- Tc6PdPt (space group P-6m2): r²SCAN DOS at EF with SOC 0.38 per eV per atom
- PdPt6In (space group P4/mmm): r²SCAN DOS at EF with SOC 1.07 per eV per atom